Calculated properties

HSE06-D3(BJ)//r2SCAN+rVV10 with a CCSD(T) cluster correction run on α-cristobalite SiO2(101) surface with 4.9 single silanol groups/nm², reaction O-Si(OEt)3* + H2 → O-SiH(OEt)2* + EtOH (co-reactant's ligand exchange; following O-H* + Si(OEt)4 → O-Si(OEt)3* + EtOH; the grafted Si is bonded to one O of the surface), in-plane supercell area of 1.63 nm² (remark: r2SCAN+rVV10 missed its lab check on barriers) finished: E_act (adsorbed reactants → TS) = 2.33 eV, energy of the activated complex with the isolated reactants taken as zero = 2.27 eV, ΔE‡_rev (adsorbed products → TS) = 1.46 eV, overall energy barrier including desorption (largest rise from any state to a subsequent one) = 2.33 eV
optB88-vdW//rev-vdW-DF2 run on transfer of the cyclic ligand from Mo(cyclo[CCHCHCHCH])* to the Si-terminated Mo5Si3(110) surface, leaving a bare Mo adatom (remark: the same calculation in rev-vdW-DF2 missed its lab check; a much lower path may exist; DFT didn't follow the whole path) finished: forward activation barrier from the adsorbed reactant = 2.50 eV
ωB97M-V//ωB97X-D3(BJ) run on reactant complex (RC) for the ligand-exchange reaction RhH2Cl + AlH3 → RhH3 + AlH2Cl in the gas phase, spin multiplicity 1 (remark: not checked against measurements) finished: H(298 K) − ΣH(free reactants, 298 K) = -210.8 kJ/mol
DFT-r2SCAN run on S diffusion along the coincidence interface of Mo(001) with TiN(001), coincidence-site match of 8:9 surface cells, θ = 45°, TiN strain -0.7%, -0.7% (remark: this method missed its lab check; an idealized interface) finished: total activation energy for diffusion along [010] = 1.96 eV, total activation energy for diffusion along [-100] = 1.96 eV, activation energy difference relative to bulk diffusion, along the easiest direction = -0.93 eV, minimum Qgb plus segregation energy, relative to lattice diffusion = -3.72 eV
rev-vdW-DF2 run on reaction Ru(dmpd)2* → Ru(dmpd)* + dmpd* on Ru(10-15) precovered with 5.9 O per nm², 1.69 nm² cell, dmpd: 2,4-dimethylpentadienyl (remark: this method missed its lab check on clean surfaces' barriers; the layer rearranges into a higher form than its reference, and a lower one may exist; the search may have missed a lower arrangement of the layer; only an estimate, as no saddle converged; it binds differently on the clean surface; DFT didn't follow the whole path; the clean surface's value is doubtful) finished: transition-state energy relative to that on the clean surface, both referenced to the gas phase = 2.39 eV
PBEsol ΔSCF on r2SCAN+rVV10 geometries run on Si(100)-(2×1), with one OH and one H on each dimer, and every OH on the same side of the row, Ge atom (in Cl3Ge; bonded to 3 Cl, and to Si of the surface) of reacted GeCl4 (split into Cl3Ge (on Si) and Cl (on Si)), coverage 0.85 per nm² (remark: not checked against measurements; the surface is metastable, as it has a lower form; includes a rearrangement of the slab; a 3p hole stands in for the 3d one; other products may be lower) finished: EB(Ge 3d5/2) − EB(Ge 3d5/2 of Ge bonded to 4 Cl in gas-phase GeCl4) = -3.39 eV
r2SCAN+rVV10 run on B1 MgO with 1 substitutional Zn on the Mg sublattice per 16-formula-unit supercell, zero stress, Im-3m, pseudocubic axes a ≤ b ≤ c (remark: this method missed its lab check) finished: polar soft-mode frequency ωSM along a = 398 cm⁻¹, soft TO mode frequency for E ∥ b = 398 cm⁻¹, c-axis soft-mode frequency = 398 cm⁻¹, a-axis soft-mode contribution normalized to the a-axis ionic dielectric constant = 0.20, Δε_soft/ε_ion along b = 0.20, proportion of the ionic dielectric response along c arising from the soft phonon = 0.20
DFT-r2SCAN run on Si3N4 in P31c, α-Si3N4 structure type, shear on the (0001) plane along [11-20], all other stress components relaxed (remark: this method missed its lab check; the indices depend on the axes' setting, which may be turned 180° about c from the usual one) finished: ideal shear strength (first maximum of the true stress) = 46.6 GPa, theoretical shear strength normalised by the shear modulus = 0.342
r2SCAN on r2SCAN+rVV10 geometries run on amorphous HfO2 with 6.7 OH per nm², surface Hf atom (bonded to 6 O, and to N of the adsorbate; 3.1 Å below the adsorbate-free surface's top heavy atom) beside the adsorbed product of the step O-H* + O-Hf(NMe2)3* → (O)2Hf(NMe2)2* + HNMe2 (earlier: Hf(NMe2)4 binds at O-H and loses NMe2 as HNMe2), coverage 0.84 per nm² (remark: one small patch, and a learned potential made the glass; the product may have lower forms) finished: net Bader charge of the hafnium atom in the ground state = 2.64 e, QTAIM charge of Hf in the presence of the core hole, including the hole's charge = 2.77 e
HSE06 on r2SCAN+rVV10 geometries run on (0001) slab in vacuum with 3 cation layers cleaved from bulk wurtzite GaN (space group P6_3mc), adsorption of OH⁻ at the positive polar face and H⁺ at the opposite face, each at an areal density of 3 per 35 Å², 2×2 cell (remark: not checked against measurements; sensitive to the arrangement of H) finished: E_vac at the face with positive polarisation charge referenced to E_vac at the face with negative polarisation charge = 0.64 eV
PBEsol on HSE06 geometries run on h-BN in P6_3/mmc, C_B–V_B, at the measured lattice, charge -1, spin 1/2, about Cs symmetry, nucleus: B with 3 N at 1.38 to 1.47 Å, 2.86 Å from the atom with the most spin finished: ¹¹B Fermi contact term A_iso = -4.43 MHz, ¹¹B anisotropic hyperfine constant b (A∥ = a + 2b) = 3.10 MHz, nuclear quadrupole coupling constant of ¹¹B = 3.34 MHz, atomic spin population (Voronoi partitioning) = 0.000 electrons
r2SCAN+rVV10//rev-vdW-DF2 run on HI adsorbed on Mo(110) precovered with 1.1 PhMe per nm², in-plane cell area 1.75 nm² (remark: the same calculation in rev-vdW-DF2 missed its lab check on clean surfaces) finished: surface binding energy of the adsorbate, Eb (negative if bound) = -0.92 eV
rev-vdW-DF2//r2SCAN+rVV10 run on monoclinic ZrO2(-111) hydroxylated with 2.3 terminal and 2.3 bridging OH plus 2.3 H2O per nm², etch step *Zr + *OH + HCl(g) + H2O(g) → *Zr-Cl + H2O(g) + H2O(g) (HCl turning OH into H2O, with H2O as the proton's relay), simulation cell of 1.33 nm² (remark: not checked against measurements; no saddle was found; the barrier from the intact adsorbed state is unknown) finished: overall energy barrier (largest increase from any state to a subsequent one, including desorption) = 1.47 eV
DFT-PBEsol run on Rh in Fm-3m, adsorbed atomic C on the (111) surface, unreconstructed, with the B step (close-packed, with a triangular microfacet), on the vicinal (332) surface with terraces 12.3 Å wide, one C per 8.0 Å of step, with C in the terrace's middle, bonded to 1 Rh of the terrace (remark: not checked against measurements; on a coarse k-mesh; may be a saddle) finished: energy above the most favorable binding site at the terrace center = 2.29 eV
DFT-r2SCAN run on S-doped SnO2 (P42/mnm, 1.04% of O sites substituted, 5.7×10²⁰ cm⁻³), periodic array of neutral dopants, at the undoped r2SCAN lattice, site symmetry m (remark: not checked against measurements; another form is close in energy, and other methods may prefer it) finished: fractional change in the c lattice constant if the supercell were relaxed = 0.175 %, strain normal to the c axis if the cell were allowed to relax = 0.286 %, linear lattice strain per unit dopant concentration = 4.34 Å^3, computed lattice-strain component of ΔEg upon doping = -0.084 eV
RPBE//rev-vdW-DF2 run on N adatom on Ir(111) precovered with 1.9 hexafluoroacetylacetonate per nm², 1.61 nm² cell, hfac: hexafluoroacetylacetonate (remark: the same calculation in rev-vdW-DF2 missed its lab check on clean surfaces) finished: formation energy relative to NH3(g) and H2(g) = 1.06 eV
r2SCAN+rVV10 run on Ge(110) with one F on each top Ge atom, etch step H(g) → H (on its neighbour Ge), with the surface's Ge-Ge parted (the first reaction of H• near the Ge-Ge chain bond of (*Ge)(*GeF)2GeF), surface area of 1.36 nm² per cell (remark: this method missed its lab check on barriers; another bond may react more easily; no saddle was found; semilocal DFT tends to lower or remove radicals' barriers) finished: activation barrier relative to the initial state = 0.00 eV
LAK on r2SCAN geometries run on InGaZnO4 (R3m) with [Y_In] = 7.7×10²⁰ cm⁻³ (6.25% of all In sites), Ga/Zn layer-ordered crystal, periodic neutral dopants, pristine r2SCAN cell, no SOC (remark: not checked against measurements) finished: electron–dopant coupling strength (RMS matrix element × cell volume, Δk = 0.60 Å⁻¹, 1.09 eV from the CB edge) = 38 eV Å³
optB86b-vdW on r2SCAN geometries run on RuSi in Pm-3m, osmium impurity atoms dissolved, chemical potentials bounded by the elemental phases or spontaneous vacancy formation, competing compounds not considered (remark: the same calculation in r2SCAN missed its lab check; this route is in doubt) finished: activation energy for Ru-vacancy-mediated diffusion at equilibrium under Ru-rich conditions, referenced to the most stable site = 5.61 eV, equilibrium activation energy Q for diffusion via Ru vacancies in the Si-rich limit, measured from its lowest-energy site = 5.01 eV
DFT-HSE06 run on Si vacancy near the interface in a HfO2/SiO2/Si(110) stack, 6.5 Å into the Si from interface 4, the lower (110) face of Si against SiO2, at a site bonded to 4 Si, Fermi level at the VBM of Si, against Si (remark: one site in one model; not checked against measurements) finished: defect formation energy in charge state 0 = 4.06 eV
RPBE run on diffusion of the Si self-interstitial along the coincidence interface of tetragonal MoSi2(110) with Ti(0001), 4:9 coincidence cell, rotation angle 0.1°, Ti strained by 2.8% and 2.5% (remark: the same calculation in r2SCAN missed its lab check; an idealized interface; metastable, as the host can rebuild around the defect; the defect probably lies lower away from the interface) finished: migration barrier in the easiest direction minus the bulk's, plus the segregation energy = -3.52 eV
ωB97M-V/C-PCM//B3LYP-D4 run on aqueous Si-N scission of Si(OH)2F-NHSiH3 (SiN cluster model) by 2 HF, 3 extra explicit H2O, [preassociated etchant] = 1 M, associative mechanism (remark: this method missed its lab check; ωB97M-V's Si-N barriers are far below those from measured etch rates) finished: ΔG‡ at 25 °C (maximum rise in G from the reactants or any prior minimum) = 45.6 kJ/mol, log10 k (Eyring, per bond, k in s⁻¹, 25 °C, 1 M preassociated etchant) = 4.8
optB88-vdW//rev-vdW-DF2 run on reaction Mo((CH3)3CN)2(N(CH3)2)2* → Mo((CH3)3CN)2(CH3NCH2)(N(CH3)2)* + H* on Si-terminated tetragonal MoSi2(112) precovered with 2.4 N(CH3)2 per nm², in-plane cell area 1.65 nm² (remark: the same calculation in rev-vdW-DF2 missed its lab check on clean surfaces' barriers; it binds differently on the clean surface) finished: transition-state energy relative to that on the clean surface, both referenced to the gas phase = 1.15 eV
DFT-PBEsol run on periodic anatase TiO2/GeO2 (001) heterostructure, 2 cation layers alternating with 1, no applied stress, C2/c space group (remark: not checked against measurements) finished: lowest zone-center optical phonon frequency of the 36-atom cell without LO-TO splitting = 50 cm⁻¹, highest zone-centre optical phonon frequency in the 36-atom cell without LO-TO splitting = 810 cm⁻¹